DFT results

Calculations on NaGeB3 [Cm] with r²SCAN yield a calculated bandgap energy of 2.01 eV.
Calculations on KNa2Cu3Te3 [P-6m2] with HSE06 yield a calculated bandgap energy of 1.68 eV.